When intermetallic CrWPt8Pd2 [Fmmm] is calculated with DFT (PBEsol), the mixing energy relative to WPt4Pd and CrPt4Pd in the Pmmm structure is -6.324 meV atom⁻¹, the νH is 0.328, the longitudinal sound velocity vl (polycrystalline) is 4.639 km s⁻¹, the polycrystalline transverse sound velocity is 2.347 km s⁻¹ and the Debye temperature from elastic constants is 319.9 K.